Computed values

With DFT (r2SCAN), we obtain for NiPt$_2$Cu$_4$ (R3m, no. 160) a magnetic moment per atom of 0.18 μB per atom.
Calculations on TiAgGa (P6$_3$/mmc, no. 194) with MACE-MPA-0 (machine-learned potential) yield a K$_0$ of 98 GPa.
With AM05, we obtain for Lu$_2$SiSe (R$\bar{3}$m, no. 166) an average volume per atom of 22.2 Å^3/atom.
Calculations on SrNiIrSn$_2$ (P4/nmm, no. 129) with PBEsol+DMFT yield a largest local d moment surviving at long times in the paramagnet of 0.059 μ_B, a maximum instantaneous local moment of a d shell of 0.914 μ_B and a mass enhancement m*/m of 1.097.
With WC, we obtain for CoAu5 (Cmmm) (remark: not the ground state) a mean density of states in a window of roughly ±0.2 eV centred on E$_F$ of 0.972 states/eV per atom, a spin polarization near the Fermi level of -69.70 % and a maximum site-projected spin moment of 1.859 μ_B.
Calculations on Co3Mn2Pd2Ni (P-4m2) with DFT (PBEsol) yield a mean density of states in a window of roughly ±0.2 eV centred on E$_F$ of 1.464 states/eV per atom, a spin polarization near the Fermi level of -28.52 % and a maximum site-projected spin moment of 3.132 μ_B.
Calculations on NaLuAg$_2$Cl$_6$ (R3, no. 146) (at 6 GPa) with DFT (r2SCAN) yield an average volume per atom of 21.8 Å^3/atom.
Calculations on Zn$_2$CrO$_4$ (C2/c, no. 15) with hybrid DFT (HSE06) yield an average volume per atom of 14.4 Å^3/atom.
With r²SCAN+D3(BJ), we obtain for C$_3$Se$_8$ (P$\bar{1}$, no. 2) a hole effective mass m$_h$* harmonically averaged over directions of 1.036 m0.
Calculations on Co$_2$PtCu$_2$ (R$\bar{3}$m, no. 166) with DFT (PBEsol) yield a calculated density of 12.16 g/cm³, a ⟨d$_{NN}$⟩ of 2.517 angstrom, an a-axis length of 2.590 angstrom, a unit-cell edge length c of 31.03 angstrom and a mean distance between the platinum site and the 12 closest atoms of 2.606 angstrom.
With hybrid DFT (HSE06), we obtain for BaPbNCl (Pmm2, no. 25) (at 6 GPa) a mean density of states in a window of roughly ±0.2 eV centred on E$_F$ of 0.171 states/eV per atom and a mean magnitude of the group velocity on the Fermi surface of 4.069 10⁵ m/s.
With HSEsol, we obtain for RhAl$_2$ (Fm$\bar{3}$m, no. 225) a mean density of states in a window of roughly ±0.2 eV centred on E$_F$ of 0.397 states/eV per atom and a mean magnitude of the group velocity on the Fermi surface of 9.831 10⁵ m/s.